MgZr₄N₅ in R3̄m, no. 166 by r²SCAN → variation of reflectance R with polarisation at 633 nm 1 points, average interband ε_2 from 800 to 2500 nm 25.3, average C_abs/V of a small sphere in water (λ = 700–1350 nm) 2.61 μm² per μm³, average C_abs/V of a small sphere in water (λ = 400–700 nm) 43.9 μm² per μm³
cubic spinel zinc indate, element: Zn by r2SCAN, harmonic → r2SCAN wavenumber of the lowest Γ-point optical phonon (negative when imaginary) 80 cm⁻¹, highest zone-centre mode frequency from r²SCAN, neglecting LO–TO splitting 596 cm⁻¹, r2SCAN frequency of the softest cell-doubling mode (imaginary shown as negative) 72 cm⁻¹, largest-magnitude imaginary frequency in the r2SCAN phonon spectrum (shown as negative, 0 if none) 0 cm⁻¹, maximum phonon frequency (r2SCAN) 596 cm⁻¹, mean phonon wavenumber at the r²SCAN level 320 cm⁻¹
Cd₃In₂S₆(112̄3) in R3, no. 146 by r2SCAN+rVV10 → surface energy σ 0.62 J m-2
EuIr₂Si₂ in I4/mmm, no. 139 by r²SCAN (remark: the magnetic order is undecided) → magnetic moment 0.00 μB per atom